compound & system & method & remark & nearest-neighbour distance from the molecule's O to surface H [Å] & nearest-neighbour distance from the molecule's H to surface O [Å] & net Bader charge of the adsorbed molecule [e] \\
\hline
methylated amorphous SiO$_{2}$ with 2.8 × 10¹⁴ Si-CH$_{3}$/cm² and 1.4 × 10¹⁴ OH/cm² (SiOCH model) & acetic acid adsorbed, 1.45 nm² of surface per supercell & r²SCAN+rVV10 & a lower, reacted state exists; one patch of a glass that a learned potential made; the slab may have a lower form & 1.76 & 1.98 & 0.01 \\